Computed values

[r²SCAN+U] FeLiAs2O7 (C2, #5): cell volume per atom = 11.7 Å³ per atom
[r²SCAN] CuNi2Ge3(11-20) slab (P63/mcm, #193): surface energy = 1.29 J/m2
[r²SCAN] SrMo2Si2C (P4/mmm), (001) surface (remark: on (001), next to Si and Sr): r²SCAN barrier height E_b for dissociative chemisorption of gaseous H2 = 0.52 eV, r2SCAN E_act for H2_ads dissociation = 0.65 eV, r2SCAN TS energy for H2 dissociation relative to the gas-phase molecule and clean surface = 0.52 eV
[r²SCAN] Co5Mg2SiB2(311) slab (P4/mbm, #127), without spin polarization: surface energy = 2.51 J/m2
[r²SCAN] Hf18Ba17N36 (P4mm, #99): formation energy from the elements = -1.52 eV atom⁻¹
[r²SCAN] Ca2PbHfSi2O10 (P-1), neutral O vacancy: change in total cell magnetization due to one vacancy = 0.00 μB
[G0W0 from r²SCAN (with r²SCAN's spin-orbit coupling added)] Be2PbBPO7 (Pc, #7): calculated E_g^dir (G0W0+SOC) = 6.48 eV, calculated E_g,dir − E_g (G0W0+SOC) = 0.45 eV
[r²SCAN+rVV10] Sn3Y2Te6 (C2/m, #12): mass density = 5.82 g/cm^3, energy relative to competing phases = 46 meV per atom, cohesive energy (E_coh) = 3.97 eV atom⁻¹
[DD-r²SCANH] johachidolite AlCaB3O7: calculated energy band gap = 9.08 eV
[r²SCAN] ZnSiB2O6(10-17) slab (R-3, #148): surface energy = 0.97 J/m2
[r²SCAN] TiMn2Sr6Ge3O18 (Pmmm, #47): highest magnetic moment on any atom = 2.41 μB, energy of the lowest non-ferromagnetic order relative to the ferromagnetic state = -49.7 meV per magnetic atom
[r²SCAN] WTiLiSbO8 (P-421m, #113): total magnetic moment per atom = 0.00 μB/atom
[HSE] HgAg2GeS4 (I-42m, #121): calculated energy band gap = 1.22 eV
[r²SCAN] CaSbBO5 (C2/c, #15): cell volume per atom = 10.8 Å³ per atom
[a search for hops corrected in HSE06 (with a learned potential, which alone relaxed some or all structures)] tetragonal BiOBr (P4/nmm), ion: Br, by: vacancy, directions: 1: Br vacancy migration barrier along the lowest-energy path (HSE06) = 0.82 eV
[r²SCAN+rVV10] Ti2Te3S(10-1) slab (C2/m, #12): WF = 5.08 eV
[r²SCAN] LaFe3Pt2 (P6/mmm): cell volume per atom = 17.4 Å³ per atom
[r²SCAN] HgAg2SiS4 (Pc, #7): cell volume per atom = 22.4 Å³ per atom
[r²SCAN] MgBa2TeO6 (R-3m, #166): bulk modulus B = 112 GPa
[r²SCAN+rVV10] TiVO4 (Pmma), (100) surface: WF = 5.05 eV
[the study of a defect (r²SCAN+rVV10, against HSE06's band edges)] AlGaBeSbAsTe (P3m1, #156), H interstitial defect (H_{i}): defect formation enthalpy at mid-gap E_F under the growth conditions most favourable to the defect = 1.01 eV
[r²SCAN+rVV10] ZrAgRbSeS2 (Cmcm, #63): formation energy from the elements = -1.31 eV atom⁻¹
[r²SCAN] Ta4AgLa11O28(001) slab (P2/m, #10): surface energy = 0.97 J/m2
[r²SCAN+rVV10] lanthanum metal (La) (P6/mmm, #191): shear modulus = 5 GPa, E = 14 GPa; vs lab value: La (dhcp, P63/mmc): Young's modulus = 38 GPa; La (α, dhcp, P63/mmc): shear modulus = 14.3 GPa
[r²SCAN] LiMgSn2Ta3WO16 (P-421m): mean surface energy of the equilibrium morphology = 0.58 J/m2, percentage area of the main crystallographic form in the equilibrium habit = 66 %, equilibrium morphology flatness = 3.8, elongation of the equilibrium crystal shape = 1, sphericity (Wulff construction) = 0.67, nanoparticle formation energy (size 5 nm) = -2.555 eV atom⁻¹
[r²SCAN] Pt3Pd4Ni2 (I4mm, #107): unsigned degree of spin polarisation at E_F = 49 %, energy of the lowest non-ferromagnetic order relative to the ferromagnetic state = 6 meV per magnetic atom
[r²SCAN+rVV10] wurtzite-derived zinc antimony nitride: bulk modulus B = 153 GPa
[r²SCAN] LiCuZnTe2 (P-4m2), (001) surface: surface energy = 0.26 J/m2
[r²SCAN] AgIn5Hf2B8O24 (R-3, #148): calculated energy band gap = 1.98 eV
[r²SCAN+U] FeSbO4 (I41md): cell volume per atom = 11.1 Å³ per atom
[HSE] CaTe2O7 (P3121, #152): calculated energy band gap = 1.89 eV
[PBEsol, with faces that a learned potential relaxed and DFT didn't] B-Ta2O5 (C2/c): formation energy of a 5 nm nanoparticle from MLIP-relaxed slabs (no DFT relaxation) = -2.764 eV atom⁻¹